## CH2CH2C(O)CHCCCH adsorbed on Ir(100)
RPBE//rev-vdW-DF2 results
remark: the same calculation in rev-vdW-DF2 missed its lab check
ΔEf (vs. CH4(g), H2O(g), H2(g)): 9.22 eV

## Mg/Hf co-substituted wurtzite AlN with cation-site fractions of 8.33% Mg and 8.33% Hf, (0001) film, biaxial strain ε = -2%, one Al40Mg4Hf4N48 quasirandom cell, lowest-lying unconstrained +P to −P path found, 48 f.u.
HSE06 on r²SCAN+rVV10 geometries results
remark: not checked against measurements
ΔEsw (switching barrier): 89.9 meV per formula unit

## alpha-cristobalite SiO2 (101) surface carrying 4.9 × 10¹⁴ single silanols/cm², band of the O-C stretch of CH3 bonded to O (the 3rd highest in wavenumber of 3 such; one mode per cell) at the reacting site before the step O-Hf(OMe)3* → O-HfH(OMe)2* + H2C=O (earlier: Hf(OMe)4 monomer binds at O-H and loses OMe as MeOH), 1.6 nm² per periodic cell
r²SCAN+rVV10 results
remark: such values missed their lab check in r2SCAN+rVV10
harmonic vibrational frequency: 1066 cm^-1
harmonic frequency with H replaced by D: 1047 cm^-1

## Ir in place of one Ru atom 3.9 Å below the stepped Ru(10-15) surface
BEEF-vdW on rescaled rev-vdW-DF2 geometries results
remark: the same calculation in rev-vdW-DF2 missed its lab check on pure metals
substitution energy of Ir for Ru relative to bulk Ir and bulk Ru: -0.19 eV

## Cl-terminated Si(100)-(2×1) (one Cl per dimer atom), surface Cl atom (bonded to Si of the adsorbate; 1.7 Å above the adsorbate-free surface's top heavy atom) beside reacted SiF2 (turned into ClF2Si (with Cl from the slab, on Si)), adsorption density 0.85 nm⁻²
r²SCAN ΔSCF on r²SCAN+rVV10 geometries results
remark: its lab check passed, but had no case like this; other products may be lower
EB(Cl 2p3/2) (adsorbate-free surface E_vac = 0, calibrated to one experimental line): 205.33 eV

## zinc-blende indium(III) phosphide, Re replacing In (ReIn), minimum-energy configuration at every charge state
r2SCAN results
defect relaxation volume for q = 0: -14.5 Å³
strain derivative of the formation energy in charge state 0 under tensile biaxial strain in the (001) plane: 56 meV/%
strain coefficient of the formation energy for uniaxial stress along [110], tension positive, charge state q = 0: 28 meV/%

## amorphous 5:1:6 indium-gallium-zinc oxide, O atom (bonded to 1 In and 3 Zn; 3.03 Å from the defect) at an O vacancy holding one H (charge -1; as H on metal; the missing O was bonded to 4 Zn; nearest metals Zn at 1.8 Å, Zn at 1.9 Å, Zn at 2.1 Å, Zn at 2.1 Å and Ga at 3.5 Å)
r2SCAN results
remark: not checked against measurements; a learned potential made the glass; it may ionize in a larger cell; metals trap two of the electrons, and in HSE06 such forms are almost never as stable as charge +1; without the cell's charged background, about 0.2 eV higher per unit of positive charge; with the core hole its sign may differ
initial-state ΔBE(O 1s) vs. the O mean in the defect-free film: 0.06 eV
O 1s BE shift (initial state only, same atom, defective minus pristine): -0.16 eV

## a-GaZnO (Ga:Zn = 1:2), Ga atom (bonded to 4 O; 3.97 Å from the defect) at an O vacancy holding one H (charge -1; as H on metal; the missing O was bonded to 3 Ga; nearest metals Ga at 1.5 Å, Ga at 1.9 Å, Ga at 2.0 Å, Zn at 2.5 Å and Zn at 3.4 Å)
r2SCAN results
remark: such values missed their lab check; a learned potential made the glass; it may ionize in a larger cell; metals trap two of the electrons, and in HSE06 such forms are almost never as stable as charge +1
quadrupole interaction constant C_Q of the ⁷¹Ga nucleus: 23.7 MHz
electric field gradient asymmetry parameter: 0.59

## initially bare Mo(110), then modified (added H: 14.3 per nm²), recoil ejection of Mo from the surface, kick along the outward normal to the Mo atom, which has 10 Mo-Mo and 3 Mo-H bonds to the surface and lies 1.08 Å below the highest atom, 0.84 nm² cell at 0 K
r²SCAN+rVV10 on r²SCAN geometries results
remark: the same calculation in r2SCAN missed its lab check on differences between elements' cohesive energies
energy to remove a neutral Mo atom to infinity without relaxation: 8.27 eV

## polar orthorhombic (Pca21) HfO2 with Ce on 12.5% of the cation sites, (001)-oriented film at +2% epitaxial strain, biaxial, one Hf28Ce4O64 special quasirandom structure, uniform switching through the t-phase
PBEsol results
remark: not checked against measurements; the tetragonal structure is distorted
end-point energy difference of the switching path (final minus initial) at fixed dopant arrangement: 2.5 meV per formula unit
spontaneous polarisation along c, taken as half the switched charge: 42.2 μC cm⁻²

## amorphous 2:3:1 indium-gallium-zinc oxide, O atom (bonded to 2 In, 1 Ga and 1 Zn; 2.69 Å from the defect) at an O vacancy holding one H (charge -1; as H on metal; the missing O was bonded to 1 In, 1 Ga and 1 Zn; nearest metals In at 1.8 Å, Zn at 2.1 Å, Ga at 2.3 Å, In at 3.2 Å and In at 3.3 Å)
r2SCAN results
remark: not checked against measurements; a learned potential made the glass; it may ionize in a larger cell; metals trap two of the electrons, and in HSE06 such forms are almost never as stable as charge +1; includes a lasting rearrangement of the glass; without the cell's charged background, about 0.2 eV higher per unit of positive charge; with the core hole its sign may differ
initial-state ΔBE(O 1s) vs. the O mean in the defect-free film: -0.36 eV
O 1s BE shift (initial state only, same atom, defective minus pristine): 0.02 eV

## wurtzite aluminum nitride [P6_3mc], Sb replacing N (SbN), charge +1, spin 1/2, about C3v symmetry, nucleus: Al with 3 N at 1.86 to 1.87 Å and 1 Sb at 2.39 Å, 2.39 Å from the atom with the most spin, mean of 3 alike
PBEsol on HSE06 geometries results
²⁷Al quadrupolar coupling constant: 6.52 MHz
∫(ρ↑ − ρ↓) dV over the atom's Voronoi cell: 0.019 electrons

## an intermediate of the gas-phase ligand exchange ScBr3 + TiCl4 → ScBr2Cl + TiBrCl3, singlet, with both the old and the new bonds
ωB97X-D3(BJ) results
distance between the Ti and Br atoms that become bonded in the reaction: 2.54 Å
Mayer bond order (MBO) of the Ti–Br bond created during the reaction: 0.69

## diamond(100)-(2×1), with one F on each dimer atom, etch step (*C)2(*CF)CF + F(g) → (*C)2CF2 + *CF• (F• breaking the C-C dimer bond), 1.01 nm² cell
HSE06-D3(BJ)//r²SCAN+rVV10 with a ωB97M-V cluster correction results
remark: r2SCAN+rVV10 missed its lab check on barriers; semilocal DFT tends to lower or remove radicals' barriers
energy barrier from the adsorbed state: 2.87 eV
transition-state energy relative to the separated reactants: 2.86 eV
reverse activation barrier, Ea,rev: 1.31 eV

## N_O near the a-SiO2/a-InGaZnO4 interface, at a depth of 3.0 Å in amorphous InGaZnO4 from interface 1
r2SCAN results
remark: one site in one model; shallow levels aren't counted; includes a wider rearrangement of the stack
lowest-formation-energy charge state with the Fermi level at the valence band edge of amorphous InGaZnO4: 5 e
defect charge state with the Fermi level at the conduction band edge of amorphous InGaZnO4: -1 e

## Cu diffusion along the coincidence interface of Ru(0001) with Si-terminated 3C-SiC(111), matched at 4:3 surface cells, rotated by 30°, SiC strained by 1.4% and 1.4%
r2SCAN results
remark: this method missed its lab check; an idealized interface
Cu–V pair migration energy along [2-1-10] (Ru sites): 1.87 eV
Cu–V pair migration energy along [01-10] (Ru sites): 1.87 eV